DFT results

When NiO2H2 (space group P-3m1) is calculated with DFT-PBE, the total magnetic moment per atom is 0.00 μB per atom.
When AlCo4Fe2Nb (space group P4/mmm) is calculated with DFT-r2SCAN, the total magnetic moment per atom is 1.45 μB per atom.
We ran r²SCAN+U on Ti2CrO6 (space group C2/m) and found that its total magnetic moment per atom is 0.22 μB per atom.
We ran DFT-r2SCAN on HgPdF6 (space group R-3) and found that its total magnetic moment per atom is 0.00 μB per atom.
We ran DFT-PBE on HfNa2Se3 (space group C2/m) and found that its total magnetic moment per atom is 0.00 μB per atom.
We ran r²SCAN+U on Sr4CoRe2O12 (space group R-3m) and found that its total magnetic moment per atom is 0.00 μB per atom.
When alpha-ZrH2P2O6 is calculated with DFT-r2SCAN, the total magnetic moment per atom is 0.00 μB per atom.
We ran DFT-r2SCAN on Pb2PdBaLi (space group P4/nmm) and found that its total magnetic moment per atom is 0.00 μB per atom.
When Sb2O3 (space group C2/m) is calculated with DFT-r2SCAN, the total magnetic moment per atom is 0.00 μB per atom.
When Ba4K2Si2O9 (space group I4/m) is calculated with DFT-r2SCAN, the total magnetic moment per atom is 0.00 μB per atom.
When FeBa3O5 (space group Fmmm) is calculated with r²SCAN+U (remark: the magnetic order is undecided), the total magnetic moment per atom is 0.44 μB per atom.
We ran r²SCAN+rVV10 on Ni2SbTe2 (space group P63/mmc) and found that its total magnetic moment per atom is 0.00 μB per atom.
We ran DFT-r2SCAN on Pd2RbAs2 (space group I4/mmm) and found that its total magnetic moment per atom is 0.00 μB per atom.
We ran DFT-r2SCAN on BeKP (space group P213) and found that its total magnetic moment per atom is 0.00 μB per atom.
When NiLiF4 (space group Cmc21) is calculated with r²SCAN+U, the total magnetic moment per atom is 0.00 μB per atom.
When PtHgO2 (space group P21/c) is calculated with r²SCAN+D4, the total magnetic moment per atom is 0.00 μB per atom.
When RhRaO3 (space group P63/mmc) is calculated with DFT-r2SCAN (remark: the magnetic order is undecided), the total magnetic moment per atom is 0.10 μB per atom.
When HeLiBr (space group P63mc) is calculated with r²SCAN+D4, the total magnetic moment per atom is 0.00 μB per atom.
When Ga2PtI8 (space group C2/m) is calculated with r²SCAN+rVV10, the total magnetic moment per atom is 0.00 μB per atom.
We ran DFT (LDA) on BiRbS2 (space group R-3m) and found that its total magnetic moment per atom is 0.00 μB per atom.
We ran r²SCAN+U on RaMnO3 (space group P63/mmc) and found that its total magnetic moment per atom is 0.00 μB per atom.
We ran DFT-r2SCAN on Sn2Fr4S5 (space group Cm) and found that its total magnetic moment per atom is 0.00 μB per atom.
When O3-TiNaS2 is calculated with DFT-r2SCAN, the total magnetic moment per atom is 0.00 μB per atom.
When PtKO2 (space group P2/m) is calculated with DFT-r2SCAN, the total magnetic moment per atom is 0.00 μB per atom.
When VTa2Cs2O8 (space group P4bm) is calculated with r²SCAN+U, the total magnetic moment per atom is 0.00 μB per atom.
We ran r²SCAN+U on FeCa2O3Cl (space group P4/nmm) and found that its total magnetic moment per atom is 0.00 μB per atom.
When Mn4F15 (space group C2) is calculated with r²SCAN+rVV10 (remark: the magnetic order is undecided), the total magnetic moment per atom is 0.68 μB per atom.
We ran DFT-r2SCAN on In2RbSbO6 (space group C2/m) and found that its total magnetic moment per atom is 0.00 μB per atom.
We ran r²SCAN+rVV10 on Cd2Mn2RbP3 (space group R3m) and found that its total magnetic moment per atom is 0.00 μB per atom.
We ran DFT-r2SCAN on GdTe2 (space group Cmcm) and found that its total magnetic moment per atom is 0.00 μB per atom.
When Mn5Br12 (space group P1) is calculated with r²SCAN+U+rVV10 (remark: the magnetic order is undecided), the total magnetic moment per atom is 1.35 μB per atom.
We ran DFT-r2SCAN on IrScB2 (space group Pnma) and found that its total magnetic moment per atom is 0.00 μB per atom.